Calculations on CGeSi₃ in C2/m (pressurized to 16 GPa) with GGA-PBEsol yield a calculated band gap of 0.00 eV. Calculations on SrZrO3 in Pnma (+2.4% uniaxial strain along [100], other dimensions held) with CAM-B3LYP yield a calculated band gap of 8.49 eV.